Crystal  Symmetry  Case  Functional  Remark  Surface energy [J/m2]  lab value
marcasite-type RuTe2 (010)  Pnnm  16.0 Å thick film  DFT-r2SCAN  doubtful: it includes the strain energy of another functional's geometry  1.0  -
HfO4Sn (100)  C2/m  10.5 Å thick film  r²SCAN+rVV10  doubtful: it includes the strain energy of another functional's geometry  1.6  -
C3NbTa2 (010)  Immm  4.5 Å thick film  DFT-r2SCAN  doubtful: it includes the strain energy of another functional's geometry  1.7  -
CoFe3Ni3 (100)  Imm2  6.2 Å thick film  DFT-PBEsol  -  2.7  -
Si4TaTi (110)  F222  8.3 Å thick film  DFT-PBEsol  -  2.7  -
MgO (001)  Fm-3m  10.6 Å thick film  PBE+D3  -  1.3  surface energy = 1.15 J/m² (rock-salt, (001) face)
Al3Li (100)  I4/mmm  12.1 Å thick film  PET-MAD-S 1.6 (machine-learned potential)  -  1.0  -
Al (001)  Fm-3m  6.0 Å thick film  DFT-PBEsol  doubtful: it includes the strain energy of another functional's geometry  1.1  Al (Fm-3m): mean surface energy = 1.08 J/m² (solid at melting point)
CaAl2PbSi  P3m1  (11-20) surface, 6.5 Å film  DFT-PBEsol  doubtful: it includes the strain energy of another functional's geometry  0.7  -
CdS3Zn2 (100)  I-4m2  7.9 Å thick film  DFT-PBE  -  0.4  -
delafossite CuInO2 (11-20)  R-3m  8.4 Å thick film  LDA+U  doubtful: it includes the strain energy of another functional's geometry  1.2  -
CGeNbSi (11-20)  P3m1  5.5 Å thick film  PET-OMAD-S (machine-learned potential)  -  1.3  -